amorphous In-Ga-Zn-O (In:Ga:Zn = 5:1:3), In atom (bonded to 5 O at 2.06 to 2.27 Å), defect-free quenched configuration #2 by HSE06 on r2SCAN geometries (remark: such values missed their lab check, which had only other elements; a learned potential made the glass) → ¹¹⁵In quadrupole coupling C_Q (eQV_zz/h) 230 MHz
gaseous AlH(PH3)⁺, doublet, cation of: hydrido(phosphine)aluminium by ωB97X-D3(BJ) → Al partial atomic charge (Hirshfeld) 0.60 e, Hirshfeld net atomic charge of the lone H substituent at the central Al -0.09 e, Hirshfeld partial charge on the phosphine ligand 0.49 e, Hirshfeld spin population on the Al atom 0.78, Hirshfeld spin population ρ_spin of the single-atom H substituent on the central Al 0.11, phosphine ligand Hirshfeld spin population 0.11